Simulation summary

r2SCAN predicts that ZrGa2Al (P4/mmm) has an imaginary dielectric function ε$_{2}$ (interband only) at 0.5 eV of 43, an imaginary dielectric function ε$_{2}$ (interband only) at 0.75 eV of 32, an imaginary dielectric function ε$_{2}$ (interband only) at 1 eV of 27, an imaginary dielectric function ε$_{2}$ (interband only) at 1.25 eV of 25, an imaginary dielectric function ε$_{2}$ (interband only) at 1.5 eV of 19 and an imaginary dielectric function ε$_{2}$ (interband only) at 2 eV of 14.
r2SCAN predicts that ZrNi$_{2}$Ir (P4/mmm) has an imaginary dielectric function ε$_{2}$ (interband only) at 0.5 eV of 26, an imaginary dielectric function ε$_{2}$ (interband only) at 0.75 eV of 26, an imaginary dielectric function ε$_{2}$ (interband only) at 1 eV of 24, an imaginary dielectric function ε$_{2}$ (interband only) at 1.25 eV of 27, an imaginary dielectric function ε$_{2}$ (interband only) at 1.5 eV of 26 and an imaginary dielectric function ε$_{2}$ (interband only) at 2 eV of 37.
r2SCAN predicts that SrAg2In2 (I4/mmm) has an imaginary dielectric function ε$_{2}$ (interband only) at 3 eV of 7.5 and an imaginary dielectric function ε$_{2}$ (interband only) at 5 eV of 4.4.
r²SCAN+rVV10 gives Y$_{2}$ZnSb (Amm2) an imaginary dielectric function ε$_{2}$ (interband only) at 0.5 eV of 49, an imaginary dielectric function ε$_{2}$ (interband only) at 0.75 eV of 25, an imaginary dielectric function ε$_{2}$ (interband only) at 1 eV of 14, an imaginary dielectric function ε$_{2}$ (interband only) at 1.25 eV of 11, an imaginary dielectric function ε$_{2}$ (interband only) at 1.5 eV of 7.8 and an imaginary dielectric function ε$_{2}$ (interband only) at 2 eV of 11.
r2SCAN gives Y$_{2}$NiZn$_{5}$ (Cmcm) an imaginary dielectric function ε$_{2}$ (interband only) at 0.5 eV of 104, an imaginary dielectric function ε$_{2}$ (interband only) at 0.75 eV of 85, an imaginary dielectric function ε$_{2}$ (interband only) at 1 eV of 56, an imaginary dielectric function ε$_{2}$ (interband only) at 1.25 eV of 39, an imaginary dielectric function ε$_{2}$ (interband only) at 1.5 eV of 22 and an imaginary dielectric function ε$_{2}$ (interband only) at 2 eV of 14.
r2SCAN gives MgHfCoPt (F-43m) an imaginary dielectric function ε$_{2}$ (interband only) at 3 eV of 12 and an imaginary dielectric function ε$_{2}$ (interband only) at 5 eV of 7.6.
r2SCAN gives ZrIn$_{2}$Al (P4/mmm) an imaginary dielectric function ε$_{2}$ (interband only) at 0.5 eV of 42, an imaginary dielectric function ε$_{2}$ (interband only) at 0.75 eV of 38, an imaginary dielectric function ε$_{2}$ (interband only) at 1 eV of 42, an imaginary dielectric function ε$_{2}$ (interband only) at 1.25 eV of 26, an imaginary dielectric function ε$_{2}$ (interband only) at 1.5 eV of 20 and an imaginary dielectric function ε$_{2}$ (interband only) at 2 eV of 20.
r2SCAN predicts that Sr$_{3}$AgAl$_{3}$ (C2/m) has an imaginary dielectric function ε$_{2}$ (interband only) at 0.5 eV of 57, an imaginary dielectric function ε$_{2}$ (interband only) at 0.75 eV of 34, an imaginary dielectric function ε$_{2}$ (interband only) at 1 eV of 23, an imaginary dielectric function ε$_{2}$ (interband only) at 1.25 eV of 21, an imaginary dielectric function ε$_{2}$ (interband only) at 1.5 eV of 19 and an imaginary dielectric function ε$_{2}$ (interband only) at 2 eV of 13.
r2SCAN predicts that La$_{2}$Ni$_{4}$AgAs$_{3}$ (P-4m2) has an imaginary dielectric function ε$_{2}$ (interband only) at 3 eV of 9.9 and an imaginary dielectric function ε$_{2}$ (interband only) at 5 eV of 7.6.
r2SCAN gives Fe$_{2}$AlSi (Pm-3m) an imaginary dielectric function ε$_{2}$ (interband only) at 3 eV of 15 and an imaginary dielectric function ε$_{2}$ (interband only) at 5 eV of 6.9.
r2SCAN gives Co$_{4}$AlS$_{8}$ (F-43m) an imaginary dielectric function ε$_{2}$ (interband only) at 0.5 eV of 11, an imaginary dielectric function ε$_{2}$ (interband only) at 0.75 eV of 4.0, an imaginary dielectric function ε$_{2}$ (interband only) at 1 eV of 2.8, an imaginary dielectric function ε$_{2}$ (interband only) at 1.25 eV of 3.1, an imaginary dielectric function ε$_{2}$ (interband only) at 1.5 eV of 9.1 and an imaginary dielectric function ε$_{2}$ (interband only) at 2 eV of 15.
r2SCAN predicts that CuAgZn$_{3}$ (Pnma) has an imaginary dielectric function ε$_{2}$ (interband only) at 3 eV of 9.2 and an imaginary dielectric function ε$_{2}$ (interband only) at 5 eV of 3.7.
r2SCAN gives NbPdAu$_{2}$ (P4/mmm) an imaginary dielectric function ε$_{2}$ (interband only) at 0.5 eV of 53, an imaginary dielectric function ε$_{2}$ (interband only) at 0.75 eV of 43, an imaginary dielectric function ε$_{2}$ (interband only) at 1 eV of 42, an imaginary dielectric function ε$_{2}$ (interband only) at 1.25 eV of 42, an imaginary dielectric function ε$_{2}$ (interband only) at 1.5 eV of 33 and an imaginary dielectric function ε$_{2}$ (interband only) at 2 eV of 20.
r2SCAN gives L10 CoNi an imaginary dielectric function ε$_{2}$ (interband only) at 0.5 eV of 32, an imaginary dielectric function ε$_{2}$ (interband only) at 0.75 eV of 32, an imaginary dielectric function ε$_{2}$ (interband only) at 1 eV of 35, an imaginary dielectric function ε$_{2}$ (interband only) at 1.25 eV of 32, an imaginary dielectric function ε$_{2}$ (interband only) at 1.5 eV of 28 and an imaginary dielectric function ε$_{2}$ (interband only) at 2 eV of 22.
r2SCAN gives Ta6Al7 (R-3m) an imaginary dielectric function ε$_{2}$ (interband only) at 3 eV of 17 and an imaginary dielectric function ε$_{2}$ (interband only) at 5 eV of 10.
r2SCAN predicts that ScCoPdIn (F-43m) has an imaginary dielectric function ε$_{2}$ (interband only) at 0.5 eV of 17, an imaginary dielectric function ε$_{2}$ (interband only) at 0.75 eV of 17, an imaginary dielectric function ε$_{2}$ (interband only) at 1 eV of 45, an imaginary dielectric function ε$_{2}$ (interband only) at 1.25 eV of 41, an imaginary dielectric function ε$_{2}$ (interband only) at 1.5 eV of 19 and an imaginary dielectric function ε$_{2}$ (interband only) at 2 eV of 14.